Simulation summary

Hf2Ti2Cu3 in P6/mmm was studied in DFT (r2SCAN), where its formation energy per atom equals -0.11 eV per atom.
ZrCuP (zirconium copper phosphide) in Pnma, #62 was studied in DFT-PBEsol, where its formation energy per atom equals -0.92 eV per atom.
ordered Cs0.5Rb0.5PbF3 in R3, #146 was studied in DFT (r2SCAN), where its formation energy per atom equals -2.70 eV per atom.
Within DFT (r2SCAN), ilmenite NaSbO3 in R-3 is found to have a formation energy per atom of -1.79 eV per atom.
Within DFT (r2SCAN), ordered MgPd2Ge0.5Si0.5 in P4/mmm, #123 is found to have a formation energy per atom of -0.58 eV per atom.
NbO2F in Cc, #9 was studied in r2SCAN+rVV10, where its formation energy per atom equals -3.00 eV per atom.
SnNbSe2 (tin niobium selenide) in P-6m2, #187 was studied in r2SCAN+rVV10, where its formation energy per atom equals -0.78 eV per atom.
Sn3Ir2Te3 (tin iridium telluride) in R-3, #148 (spin-restricted) was studied in r2SCAN+rVV10, where its formation energy per atom equals -0.41 eV per atom.
SrCu2O3 in Cmmm was studied in vdW-DF-cx, where its formation energy per atom equals -1.42 eV per atom.
Within DFT (r2SCAN), MnCoCuGe2 (manganese cobalt copper germanide) in Pmma, #51 is found to have a formation energy per atom of -0.09 eV per atom.
BaTh2Se6 (barium thorium selenide) in Immm, #71 was studied in r2SCAN+rVV10, where its formation energy per atom equals -1.89 eV per atom.
Within DFT-PBEsol, MgPdCuBe intermetallic in P4/nmm, #129 is found to have a formation energy per atom of -0.35 eV per atom.
Within hybrid DFT (HSE06), Pb2ScSbO6 in R3, #146 is found to have a formation energy per atom of -1.87 eV per atom.
CrSiSe3 in R-3 was studied in r2SCAN+rVV10, where its formation energy per atom equals -0.67 eV per atom.
Within vdW-DF-cx, BaCdTe2 (barium cadmium telluride) in Cmc2_1, #36 is found to have a formation energy per atom of -1.07 eV per atom.
Within r2SCAN+rVV10, Tl2(C3H6)(B12H12) in P1, #1 is found to have a formation energy per atom of -0.17 eV per atom.
Li3MgZn2Sb3 in Imm2 was studied in rev-vdW-DF2, where its formation energy per atom equals -0.43 eV per atom.
Within r2SCAN+rVV10, Mg2PCl in I-42d, #122 is found to have a formation energy per atom of -1.14 eV per atom.
ThZn2Al2 intermetallic in I4/mmm, #139 was studied in DFT (r2SCAN), where its formation energy per atom equals -0.44 eV per atom.
Within DFT (r2SCAN), L21 Pd2HfIn is found to have a formation energy per atom of -0.73 eV per atom.
Within hybrid DFT (HSE06), KBiNb2O7 (potassium bismuth niobium oxide) in P1, #1 is found to have a formation energy per atom of -2.34 eV per atom.
In experiments on CuCN (phase not stated), the formation enthalpy is 95.1 kJ/mol, or 0.329 eV/atom (298.15 K). HT-CuCN in R3m, #160 was studied in DFT (r2SCAN), where its formation energy per atom equals 0.35 eV per atom.
CaYS2 (calcium yttrium sulfide) in R-3m, #166 was studied in DFT (r2SCAN), where its formation energy per atom equals -2.35 eV per atom.
Hf3AlB4 (hafnium aluminum boride) in P-6m2, #187 was studied in DFT (r2SCAN), where its formation energy per atom equals -0.89 eV per atom.